1. Mg5AgAuZn5 (#6): PW91 (remark: doubtful: it includes the strain energy of another functional's geometry) alloy formation enthalpy from the Pm parent compounds Mg5Ag2Zn5 and Mg5Au2Zn5 -4.969 meV/atom